Calculated properties

## Rh₂Y₂Zn(100) [C2/c, No. 15], 4.8 Å film
r2SCAN results
surface energy: 1.31 J/m²

## As₂HfLa(101̄0) [R3̄m, No. 166], 9.2 Å film
PBEsol results
surface energy: 1.57 J/m²

## Hf₂N(010) [Pnnm, No. 58], 5.4 Å film
optB88-vdW results
remark: doubtful: it includes the strain energy of another functional's geometry
surface energy: 2.65 J/m²

## Hf2PdGe2 [P4/mbm], (100) surface, 6.5 Å film
optB88-vdW results
remark: doubtful: it includes the strain energy of another functional's geometry
surface energy: 1.74 J/m²